First-principles data

formula & space group & case & functional & result \\
\hline
tetragonal Mg4Mn4SnSi2Ge & I4mm & - & DFT (r2SCAN) & magnetic moment 1.2 μB/atom \\
tetragonal Cu4As & I4/m & -2.4% uniaxial strain along [110] & DFT (r2SCAN) & wavenumber of the lowest-lying optical phonon at the Brillouin zone centre (negative if imaginary) 105.3 1/cm \\
tetragonal Hf4CN3 & I4/mmm & - & DFT-LDA & computed bandgap energy 0.0 eV \\
trigonal Sc3As2S & P-3m1 & +1.2% biaxial strain in the (0001) plane & DFT (r2SCAN) & lattice parameter a 3.861 Å; c-axis length 9.251 Å; crystal density 4.404 g/cc; average nearest-neighbor distance ⟨d_NN⟩ 2.701 Å; minimum first-shell distance around S 2.707 Å; maximum first-shell S–neighbour separation r_max 2.707 Å \\
B8 AlAs & - & - & PET-OMAD-S (machine-learned potential) & energy relative to zinc blende 169.1 meV atom⁻¹ \\
rhombohedral Ba2AuP & R3m & - & GW (G0W0 from r²SCAN) & computed bandgap energy 1.4 eV \\
orthorhombic TiTa3Si2 & Fmm2 & - & DFT (r2SCAN) & cell volume per atom 16 Å³ per atom \\
hexagonal SrRuZn & P-6m2 & - & vdW-DF & computed bandgap energy 0.0 eV \\
monoclinic AgZrPO5 & C2/c & - & hybrid DFT (HSE06) & computed minimum direct band gap 4.696 eV \\
wurtzite CdSe & P63mc & -1% biaxial strain in the (10-10) plane & bond-order (force field) & elastic strain energy 1.409 meV atom⁻¹; average in-plane stress (σ_xx + σ_yy)/2 (tensile > 0) -0.888 GPa \\
TiB3N4 & Pm & - & r²SCAN-L & cell volume per atom 8 Å³ per atom \\
Ra3SrSe4 & Cmmm & - & DFT (PBEsol) & G_VRH 21.66 GPa; polycrystalline Young's modulus (Hill) 54.81 GPa; ν_VRH 0.265; polycrystalline longitudinal sound velocity 3.308 km s⁻¹; transverse sound velocity v_t of the polycrystalline aggregate 1.870 km s⁻¹ \\
cubic ScNiAs & F-43m & - & DFT (PBEsol) & cell volume per atom 16 Å³ per atom \\
tetragonal YPdAgGe2 & I-4m2 & - & BEEF-vdW & mean density of states in a window of roughly ±0.2 eV centred on E_F 0.337 states/eV per atom \\
monoclinic LaLuNb2O8 & Cm & - & PET-MAD-S 1.6 (machine-learned potential) & cell volume per atom 13 Å³ per atom \\
β-KrF2 & - & at 1 GPa & rVV10 & computed bandgap energy 2.1 eV \\